DFT results

r2SCAN meta-GGA gives IrV2O6 (space group C2/m) a maximum local moment m_max of 0.76 Bohr magnetons, a saturation magnetization of 0.20 T, an absolute value of the spin polarization at E_F of 41 % and an energetic preference for ferromagnetism over the lowest-lying alternative ordering of 7 meV per magnetic atom.
r2SCAN meta-GGA gives Rh2VGe (space group I4/mmm) (remark: the magnetic order is undecided) a maximum local moment m_max of 1.24 Bohr magnetons, a saturation magnetization of 0.30 T, an absolute value of the spin polarization at E_F of 58 % and an energetic preference for ferromagnetism over the lowest-lying alternative ordering of 1 meV per magnetic atom.